crystal  space group  case  theory  remark  computed energy gap [eV]  experiment
VPt2Ni2  C2/m  -  hybrid DFT (HSE06)  -  0.00  -
CdHg3Se2Te2  Cmm2  -  revPBE0  doubtful: the run may have ended in a false, metastable or unconverged electronic or spin state  0.48  -
Ba3Al4O9  R-3m  -  evGW0@r²SCAN  -  6.07  -
Mo2RuCu  Cmmm  at the lattice parameters of Ta2RuCu  DFT-PBEsol  -  0.00  -
MgCdSeS  P1  -  HISS  -  2.90  -
ZrMoSeTe3  P3m1  -  LDA+SOC  -  0.00  -
h-BN  P63/mmc  -  evGW0@r²SCAN  -  6.16  band gap 5.96 eV (hexagonal)
HgS (mercury sulfide)  Fm-3m  at the lattice parameters of PbS  r²SCAN+rVV10  -  0.00  unstrained HgS (α, P3121): band gap 2.03 eV (direct)